Computed values

| Compound | Space group | System | lab value | Functional | VBM depth below vacuum [eV] |
|---|---|---|---|---|---|
| ordered SnS0.2Se0.8(110) | C2/m | 7.9-Å-thick slab | - | LDA | 4.61 |
| CuSbS2(001) | C2/c | 8.0-Å-thick slab | CuSbS2 (phase not stated): ionisation energy 4.98 eV (surface cleaned in vacuo, thermally treated, XPS) | MS-B86bl | 4.43 |
| Zr2TiO6(100) | P4_2/mnm | 4.8-Å-thick slab | - | HISS+SOC | 9.51 |
| Cs2MgBr4(100) | I4/mmm | 8.0-Å-thick slab | - | LDA | 5.59 |
| Ag2HgSiSe3Te(010) | Cm | 8.3-Å-thick slab | - | mBEEF | 6.08 |
| Cd3HgS3Se(010) | Cm | 10.4-Å-thick slab | - | GGA-PBEsol | 5.83 |
| okayamalite (Ca2B2SiO7) | - | (100) slab, 3.5-Å-thick slab | - | HSEsol | 7.06 |
| alpha-WO3(101) | P4/ncc | 6.6-Å-thick slab | - | LDA | 8.68 |